First-principles data

Q: What does r²SCAN, quasi-harmonic to first order give for monoclinic Hf$_6$C$_2$N$_5$ (C2/m)?
A: The α$_V$/3 at 300 K (r2SCAN) is 6.3 ×10⁻⁶ K⁻¹, the r2SCAN average linear TEC in the range 300–1000 K is 7.4 ×10⁻⁶ K⁻¹, the thermodynamic Gruneisen parameter γ$_{th}$ at T = 300 K from the r2SCAN meta-GGA is 1.61 and the (∂P/∂T)_V at 300 K (r2SCAN) is 4.42 MPa/K.

Task: estimate the r²SCAN, quasi-harmonic to first order result for tetragonal LuPaO$_4$ (I4$_1$/amd).
Answer: α$_V$/3 at 300 K (r2SCAN) 9.6 ×10⁻⁶ K⁻¹, r2SCAN average linear TEC in the range 300–1000 K 10.7 ×10⁻⁶ K⁻¹, thermodynamic Gruneisen parameter γ$_{th}$ at T = 300 K from the r2SCAN meta-GGA 2.30 and (∂P/∂T)_V at 300 K (r2SCAN) 6.07 MPa/K

Task: estimate the r²SCAN, quasi-harmonic to first order result for B1 barium oxide.
Answer: α$_V$/3 at 300 K (r2SCAN) 15.2 ×10⁻⁶ K⁻¹, r2SCAN average linear TEC in the range 300–1000 K 15.7 ×10⁻⁶ K⁻¹, thermodynamic Gruneisen parameter γ$_{th}$ at T = 300 K from the r2SCAN meta-GGA 1.86 and (∂P/∂T)_V at 300 K (r2SCAN) 3.39 MPa/K
In experiments on it, the linear thermal expansion coefficient is 17.8 10⁻⁶/K (mean) and the Grüneisen parameter is 1.631 (rock salt, 298 K).

Q: What does r²SCAN, quasi-harmonic to first order give for orthorhombic Ta$_2$Nb$_3$V$_2$B$_4$C$_4$ (Immm)?
A: The α$_V$/3 at 300 K (r2SCAN) is 5.3 ×10⁻⁶ K⁻¹, the r2SCAN average linear TEC in the range 300–1000 K is 6.6 ×10⁻⁶ K⁻¹, the thermodynamic Gruneisen parameter γ$_{th}$ at T = 300 K from the r2SCAN meta-GGA is 1.68 and the (∂P/∂T)_V at 300 K (r2SCAN) is 4.75 MPa/K.

Task: estimate the r²SCAN+rVV10, quasi-harmonic to first order result for monoclinic Ti$_5$Fe$_2$Ru$_8$Sn$_2$Si$_3$ (C2/m).
Answer: α$_V$/3 at 300 K (r2SCAN) 6.7 ×10⁻⁶ K⁻¹, r2SCAN average linear TEC in the range 300–1000 K 7.2 ×10⁻⁶ K⁻¹, thermodynamic Gruneisen parameter γ$_{th}$ at T = 300 K from the r2SCAN meta-GGA 1.79 and (∂P/∂T)_V at 300 K (r2SCAN) 4.88 MPa/K

Task: estimate the r²SCAN, quasi-harmonic to first order result for ThB4O8 (C2/c).
Answer: α$_V$/3 at 300 K (r2SCAN) 4.2 ×10⁻⁶ K⁻¹, r2SCAN average linear TEC in the range 300–1000 K 6.3 ×10⁻⁶ K⁻¹, thermodynamic Gruneisen parameter γ$_{th}$ at T = 300 K from the r2SCAN meta-GGA 0.81 and (∂P/∂T)_V at 300 K (r2SCAN) 2.02 MPa/K

Q: What does r²SCAN+rVV10, quasi-harmonic to first order give for trigonal SnV$_2$I$_6$ (P$\bar{3}$1m)?
A: The α$_V$/3 at 300 K (r2SCAN) is 19.6 ×10⁻⁶ K⁻¹, the thermodynamic Gruneisen parameter γ$_{th}$ at T = 300 K from the r2SCAN meta-GGA is 0.83 and the (∂P/∂T)_V at 300 K (r2SCAN) is 0.94 MPa/K.

Task: estimate the r²SCAN, quasi-harmonic to first order result for monoclinic Zn$_2$As$_2$O$_7$ (zinc pyroarsenate) (C2/c).
Answer: α$_V$/3 at 300 K (r2SCAN) 5.7 ×10⁻⁶ K⁻¹, r2SCAN average linear TEC in the range 300–1000 K 7.1 ×10⁻⁶ K⁻¹, thermodynamic Gruneisen parameter γ$_{th}$ at T = 300 K from the r2SCAN meta-GGA 0.56 and (∂P/∂T)_V at 300 K (r2SCAN) 1.40 MPa/K

Task: estimate the r²SCAN, quasi-harmonic to first order result for tetragonal Cs$_2$Ba$_3$Mo$_3$Re$_2$O$_{20}$ (I4$_1$/a).
Answer: α$_V$/3 at 300 K (r2SCAN) 15.6 ×10⁻⁶ K⁻¹, r2SCAN average linear TEC in the range 300–1000 K 16.4 ×10⁻⁶ K⁻¹, thermodynamic Gruneisen parameter γ$_{th}$ at T = 300 K from the r2SCAN meta-GGA 1.02 and (∂P/∂T)_V at 300 K (r2SCAN) 1.77 MPa/K

Q: What does r²SCAN, quasi-harmonic to first order give for orthorhombic LuAlO$_3$ (LuAP) (Pnma)?
A: The α$_V$/3 at 300 K (r2SCAN) is 7.1 ×10⁻⁶ K⁻¹, the r2SCAN average linear TEC in the range 300–1000 K is 8.7 ×10⁻⁶ K⁻¹, the thermodynamic Gruneisen parameter γ$_{th}$ at T = 300 K from the r2SCAN meta-GGA is 1.52 and the (∂P/∂T)_V at 300 K (r2SCAN) is 4.56 MPa/K.

Q: What does r²SCAN, quasi-harmonic to first order give for hexagonal LiMg$_7$B$_{16}$ (P6/mmm)?
A: The α$_V$/3 at 300 K (r2SCAN) is 9.3 ×10⁻⁶ K⁻¹, the r2SCAN average linear TEC in the range 300–1000 K is 12.0 ×10⁻⁶ K⁻¹, the thermodynamic Gruneisen parameter γ$_{th}$ at T = 300 K from the r2SCAN meta-GGA is 1.33 and the (∂P/∂T)_V at 300 K (r2SCAN) is 3.80 MPa/K.

Task: estimate the r²SCAN, quasi-harmonic to first order result for rhombohedral Ti$_3$Au$_2$C$_2$ (R$\bar{3}$m).
Answer: α$_V$/3 at 300 K (r2SCAN) 10.0 ×10⁻⁶ K⁻¹, r2SCAN average linear TEC in the range 300–1000 K 11.1 ×10⁻⁶ K⁻¹, thermodynamic Gruneisen parameter γ$_{th}$ at T = 300 K from the r2SCAN meta-GGA 2.07, (∂P/∂T)_V at 300 K (r2SCAN) 5.17 MPa/K, r2SCAN a-axis CTE at 300 K 8.8 ×10⁻⁶ K⁻¹ and axial thermal expansivity along b at T = 300 K from r²SCAN 8.8 ×10⁻⁶ K⁻¹